At the r²SCAN level, LiNiAl2 (Fm-3m) shows a ρph(300 K) along the best-conducting direction (r2SCAN) of 4.93 μΩ-cm, a ratio of the largest to the smallest principal resistivity calculated with r2SCAN of 1, a ρph(77 K) from Ziman's formula with r2SCAN of 0.43 μΩ-cm, a phonon-limited temperature coefficient of resistivity α (r2SCAN, 300 K) of 0.414 % per K, a r2SCAN Drude scattering time τ at room temperature of 20.6 fs and a plasma energy ħω_p (r2SCAN) of 6.94 eV.